Sr2CoO2Cl2 (I4/mmm) by HSE06 hybrid DFT (remark: doubtful) -> calculated E_gap 1.87 eV
Si2CN4 (Aea2), +0.5% biaxial strain in the (001) plane by HSE06 hybrid DFT -> calculated E_gap 5.79 eV
BeO2 (Pa-3) by DD-PBE0 -> calculated E_gap 7.79 eV
Ag2Sn (Cmcm) by HSE06 hybrid DFT -> calculated E_gap 0.00 eV
alpha-BaHfP2O8 by DD-r2SCANH -> calculated E_gap 8.92 eV
Ra2AsI (R-3m), under uniaxial strain of -3% in the [11-20] direction, other dimensions fixed by HLE17 -> calculated E_gap 1.86 eV
YSc2GaN4 (Pmmm), on the lattice of YSc2InN4 by HSE06 hybrid DFT -> calculated E_gap 1.64 eV
YScCSe (P-3m1) by HSE06 hybrid DFT (remark: doubtful) -> calculated E_gap 0.30 eV
RbYO2 (P6_3/mmc) by RS-DDH -> calculated E_gap 6.25 eV
Sr2InNbO6 (Fm-3m) by DFT (PBEsol) -> calculated E_gap 3.73 eV
NaGaAs (C2/m), shear strain of +1.12% between the [001] and [010] directions by rSCAN -> calculated E_gap 0.42 eV
YGaSe3 (R3m), on the lattice of YInSe3 by SCAN0 -> calculated E_gap 1.66 eV
Ta2NbRu (P4/mmm), biaxially strained by -2.25% in the (100) plane by r2SCAN meta-GGA -> calculated E_gap 0.00 eV
ScHfAu2 (I4/mmm), lattice parameters set to ScHfIr2 values by HSE06 hybrid DFT -> calculated E_gap 0.00 eV
ordered Mg0.5Cd0.5Ga2O4 (F-43m) by HISS -> calculated E_gap 5.09 eV
SrHfO3 (R-3c) by SOGGA11-X -> calculated E_gap 7.89 eV; vs experiment: SrHfO3 (cubic perovskite, Pm-3m): band gap 6.1 eV